Compound & Symmetry & Case & Theory & Remark & Result \\
\hline
amorphous SiO2 with 4.1 OH per nm² & - & band of the skeletal bend at CH bonded to two C and Hf (mixed with the skeletal bend at Hf bonded to five C, N and two O; bend of CH bonded to two C and Hf; 2 modes per cell) at the reacting site before the step O-H* + (O)2Hf(C5H5)(NMe2)* → (O)3Hf(C5H5)* + HNMe2 (earlier: HfCp(NMe2)3 binds at O-H and loses NMe2 as HNMe2, then the grafted group loses NMe2 as HNMe2 to another O-H), 1.5 nm² cell & PBEsol & such values missed their lab check in r2SCAN+rVV10; one small patch, and a learned potential made the glass & harmonic wavenumber (intensity-weighted mean) 828 cm-1 \\
bare m-ZrO$_2$($\bar{1}$11) surface & - & C atom (bonded to 3 H and Al; one of 2 alike) of intact adsorbed AlMe2(OiPr), coverage 0.75 per nm² & HSE06 ΔSCF on r²SCAN+rVV10 geometries & its lab check passed, but had no case like this & core-level C 1s binding energy (from the vacuum level of the adsorbate-free surface, calibrated to one measured line) 288.61 eV \\
NZr & Fm$\bar{3}$m & Nb substituting for Zr at the cation-centred (111) coherent twin boundary & r2SCAN & - & Bader charge of Nb (on the site nearest the fault plane) 1.39 e; distance from Nb to its nearest atom (on the site nearest the fault plane) 2.311 Å; Bader charge of Nb (far from the fault) 1.59 e; distance from Nb to its nearest atom (far from the fault) 2.302 Å; relaxation volume (far from the fault) -2.7 Å³ \\
a-In-Ga-O (cation ratio In:Ga = 1:5) & - & Ga atom (bonded to 4 O; 2.46 Å from the defect) at an O vacancy holding two H (charge +2; as one H on metal and a hydroxyl; the missing O was bonded to 1 In and 2 Ga; nearest metals Ga at 1.8 Å, Ga at 1.9 Å, In at 2.5 Å, Ga at 3.2 Å and Ga at 3.6 Å) & r2SCAN & such values missed their lab check; a learned potential made the glass; the sign means little, as η is near 1 & quadrupole coupling C_Q of ⁷¹Ga -15.8 MHz; field-gradient asymmetry η 0.93 \\
a-In–Ga–Zn–O with cation ratio In:Ga:Zn = 4:1:1 & - & nearest metal to an H on metal at an O vacancy holding one H (charge -1; with two electrons trapped on metals) & LAK ΔSCF on r²SCAN geometries & not checked against measurements; a learned potential made the glass; most sites may ionize in a larger cell; some sites aren't minima in HSE06; most sites are probably less stable than at charge +1 & scatter (1σ) of the core-level Ga 2p binding-energy shift (over 4 sites where that is Ga) 0.08 eV \\
baddeleyite-type HfO$_2$ & - & Ti on the Hf site next to Ba on the Hf site, charge -2, atom: O with 1 Ti at 1.76 Å, 1 Hf at 2.11 Å and 1 Ba at 2.43 Å, 1.8 Å from the defect & HSE06 ΔSCF on r²SCAN geometries & such values missed their lab check & core-level O 1s binding-energy shift (relative to the same site in the perfect crystal) -0.51 eV; core-level O 1s binding-energy shift (relative to the mean over O's sites in the perfect crystal) -0.77 eV \\
cubic AsGa & - & missing As atom next to S on the As site, net spin 1 μB at charge +1 and 0 μB at charge 0 & DD-r²SCAN & one charge is never the lowest (negative U); other motions may carry the capture; one vibration describes it poorly; from an extrapolated curve; such barriers missed their lab check, and real ones can be far lower & Marcus capture barrier (electron capture at charge +1) 0.20 eV \\
slab of Ge(111) whose top-layer atoms are each capped with one H & - & etch step Br2(g) → Br (on a further Ge) + Br (on the site's own Ge), with the surface's Ge-Ge and Ge-Ge (the named bond) parted, and Ge-H formed (the first reaction of Br2 near the Ge-Ge back bond of (*Ge)3GeH), 1.25 nm² cell & transition-state theory on RPBE//r²SCAN+rVV10 & r2SCAN+rVV10 missed its lab check on barriers; a lower path may exist; another bond may react more easily & log10 of the rate of crossing the barrier in s⁻¹ (from the gas at 1 Torr, per free site, 25 °C) -10.6; log10 of the rate of crossing the barrier in s⁻¹ (from the gas at 1 Torr, per free site, 250 °C) -4.7; log10 of the rate of crossing the barrier in s⁻¹ (from the gas at 1 Torr, per free site, 600 °C) -1.4 \\
Bi atom dissolved interstitially in amorphous Ru$_{50}$Ti$_{50}$ & - & relaxed from the largest voids, mean over sites & RPBE on r²SCAN geometries & the same calculation in r2SCAN missed its lab check; a learned potential made the glass; other atoms move most in some hops; single hops understate the barrier to diffusion & barrier of the easiest single hop 0.74 eV \\
hydroxylated wurtzite ZnO(0001), with 5.6 bridging OH per nm² & - & reaction O-H* + Ti(OiPr)4 → O-Ti(OiPr)3* + iPrOH (first ligand exchange), 1.08 nm² cell & transition-state theory on ωB97M-V//r²SCAN+rVV10 & r2SCAN+rVV10 missed its lab check on barriers; crowded by its periodic images; the polar slab has an unscreened field & log10 of the rate constant of crossing the barrier in s⁻¹ (from the adsorbed state, 100 °C) 1.7; log10 of the rate constant of crossing the barrier in s⁻¹ (from the adsorbed state, 200 °C) 4.0; log10 of the rate constant of crossing the barrier in s⁻¹ (from the adsorbed state, 300 °C) 5.5; log10 of the rate constant of crossing the barrier in s⁻¹ (from the adsorbed state, 400 °C) 6.6 \\
alpha-Al$_2$O$_3$ & R$\bar{3}$c & Ru interstitial, charge +3, spin 1/2, about C1 symmetry, nucleus: O with 4 Al at 1.88 to 2.17 Å and 1 Ru at 2.05 Å, 2.05 Å from the atom with the most spin & r²SCAN on HSE06 geometries & - & quadrupole coupling eQVzz/h of ¹⁷O -2.97 MHz; net spin on the atom (in its Voronoi cell) 0.032 electrons \\
amorphous Si4O5N2 & - & reaction Si-N + HBr → Si-Br + H-N of one molecule with one Si-N bond, mean over 3 typical bonds & PBE0-D3(BJ) on r²SCAN+rVV10 geometries & the same calculation in r2SCAN+rVV10 missed its lab check on reaction energies; a learned potential made the glass; many such bonds gave no path; at some sites the attacked bond doesn't fully break & reaction energy (from the free gas and the empty glass, negative if favourable) 1.14 eV \\